First-principles data

[r2SCAN+rVV10] freestanding (100)-oriented ZrO2 thin film 6 cation layers thick, cut from the ferroelectric orthorhombic Pca2_1 phase, polar axis: c, in-plane lattice: relaxed, reference area: as cut, adsorbates: none (remark: not checked against measurements; the film left that phase as it relaxed, and what it became depends on the search): separation of cation layers 1 and 2 (layer 1 outermost, mean of the two faces) = 2.475 Å, separation of cation layers 2 and 3 (layer 1 outermost, mean of the two faces) = 2.754 Å, separation of cation layers 3 and 4 (layer 1 outermost, mean of the two faces) = 2.464 Å
[r2SCAN+rVV10] freestanding (101)-oriented HfO2 thin film 8 cation layers thick, cut from the ferroelectric orthorhombic Pca2_1 phase, in-plane lattice biaxially strained by +1.5%, c is the polar axis, negative face decorated with H⁺ and positive face with OH⁻, each at 1 per 37 Å² (remark: not checked against measurements): d_1,2 (cation layers numbered from the P+ surface) = 1.369 Å, d_2,3 (cation layers numbered from the P+ surface) = 1.953 Å, d_3,4 (cation layers numbered from the P+ surface) = 1.747 Å, d_4,5 (cation layers numbered from the P+ surface) = 1.822 Å, d_5,6 (cation layers numbered from the P+ surface) = 1.752 Å, d_6,7 (cation layers numbered from the P+ surface) = 1.899 Å
[r2SCAN+rVV10] Pbcn Hf0.5Zr0.5O2 (001) slab in vacuum (6 cation layers), Miller indices referred to a 5.0 × 5.7 × 5.2 Å cell, alternating Hf and Zr planes, 2 H2O adsorbed per 28 Å² cell on each surface (remark: not checked against measurements): separation of cation layers 1 and 2 (layer 1 outermost, mean of the two faces) = 2.609 Å, separation of cation layers 2 and 3 (layer 1 outermost, mean of the two faces) = 2.602 Å, separation of cation layers 3 and 4 (layer 1 outermost, mean of the two faces) = 2.606 Å